* CaZn2Sb2 (P-3m1, No. 164), neutral point defect V_Zn, 30-atom cell: AM05 N(E) within ~0.4 eV of EF 0.196 states/eV per atom
* ordered Hf0.5Ti0.5S2 (Pc, No. 7): MACE-MPA-0 (machine-learned potential) lowest zone-center optical phonon frequency (negative if imaginary) 67.63 cm-1
* MnSe (R-3m): PBE calculated max. energy gap near EF 0.724 eV, calculated energy gap between occupied and unoccupied states 0.724 eV [expt.: MnSe (NaCl type, Fm-3m): band gap = 2.5 eV]
* ordered In0.5Al0.5N (R3m, No. 160): PBEsol average volume per atom 12.9 A^3/atom
* ordered CoGe0.5Si0.5 (P2_1, No. 4), (100) face, 9.1 Å film: PBEsol electron work function 4.61 eV
* GeHf2N4 (P2_1/m, No. 11): LAK (remark: doubtful) orientationally averaged effective hole mass (harmonic average) 1.334 mₑ
* WMo2Si6 (C222, No. 21), (001) face, 13.2 Å film: SevenNet-0 (machine-learned potential) E_surf 0.94 J/m2
* Ruddlesden-Popper Ba2PbO4 (I4/mmm): PBEsol calculated minimum direct energy gap 1.745 eV
* Pt2Pd2GeSi3 (Pm): r2SCAN+rVV10 N(E) within ~0.4 eV of EF 0.257 states/eV per atom
* WS2, vanadium dopant on a tungsten site in a sheet, 1 in 12: r2SCAN (remark: doubtful) net spin magnetization integrated over the cell 1 Bohr magnetons
* ordered Si0.5Sn0.5 (Pmma, No. 51), (100) face, 4.1 Å film, hydrogen-capped: HSE06 ionisation energy 5.34 eV
* PtCoCu4Ni2 (P4/mmm, No. 123): revPBE (remark: doubtful: it includes the strain energy of another functional's geometry) alloy formation enthalpy from the P4/mmm parent compounds PtCoNi6 and PtCoCu6 47.49 meV/atom
* alpha-NaHg, (001) face, 10.7 Å film: PBE electron work function 2.87 eV
* TaNbO5 (C2/m): PBEsol ΔHf -2.82 eV atom⁻¹
* Si2N2O (Cmc2_1, No. 36): PBE0@PBE calculated minimum direct energy gap 7.265 eV
* rhombohedral In2O3, (0001) face, 9.8 Å film: PBE ionisation energy 6.42 eV [expt.: In2O3 (Ia-3): ionisation energy = 8.15 eV]
* NbWC2 (P-6m2, No. 187), point defect Se_C (next to 3 Nb and 3 W), 1 in 16: PBEsol N(E) within ~0.4 eV of EF 0.328 states/eV per atom
* ordered Ga0.5Al0.5N (P3m1, No. 156), (11-20) face, 7.9 Å film: HSE06@PBE conduction band minimum below the vacuum level 3.29 eV
* Na3In (Fm-3m, No. 225): PET-OMat-S (machine-learned potential) B0 13 GPa
* Co3NiSi8 (Pm-3m, No. 221): PBE a-axis lattice constant 5.370 Å
* AgCu (R-3m), (11-20) surface, 9.6 Å film: r2SCAN E_surf 1.15 J/m2
* Hf2Nb4B3C2 (C2): r2SCAN N(E) within ~0.4 eV of EF 0.337 states/eV per atom
* SnSi5GeC5 (Pm, No. 6): PET-MAD-S 1.6 (machine-learned potential) ΔHf 0.19 eV atom⁻¹
* Sc2InAlN4 (Cm, No. 8): PBEsol0 calculated max. energy gap near EF 3.107 eV, calculated energy gap between occupied and unoccupied states 3.107 eV